BaMgAg (P-6m2) / PBEsol / elastic modulus C13: 20.23 GPa / elastic modulus C33: 25.93 GPa / elastic modulus C44: 12.20 GPa / Drude plasma energy ħω_p averaged over directions: 4.230 eV / intraband plasma energy for polarisation parallel to the basal plane: 4.633 eV / Drude ħω_p (c-axis component): 3.279 eV
Co₃Ag₂Ni₃ (P3m1) / PBEsol / elastic modulus C13: 107.6 GPa / elastic modulus C33: 310.7 GPa / elastic modulus C44: 42.28 GPa / maximum site-projected spin moment: 1.776 μ_B / Poisson's ratio (Voigt–Reuss–Hill average): 0.342 / aggregate compressional wave velocity VP: 5.323 km s⁻¹